* Cs1 Rb1 Te1 in No. 131: DFT-r2SCAN hole mass (harmonic mean over directions) 2.000 m_e, energy relative to the P4/nmm structure 9.45 meV/atom
* BaSrSi in F-43m: HSE12 (remark: doubtful) hole mass (harmonic mean over directions) 0.616 m_e
* ordered Mg0.5Zn0.5Se in No. 160: mBJ hole mass (harmonic mean over directions) 0.513 m_e
* Mg3Zn4Se7 in R3: DFT-r2SCAN hole mass (harmonic mean over directions) 0.399 m_e